cubic MgCdIn4O8 (F-43m); DFT (PBEsol); ρ: 6.427 g/cm³; mean nearest-neighbour distance: 2.131 Å; unit cell dimension a: 9.079 Å; mean nearest-neighbour (NN) distance of cadmium for a coordination number of 4: 2.162 Å; mean nearest-neighbour (NN) distance of magnesium for a coordination number of 4: 2.070 Å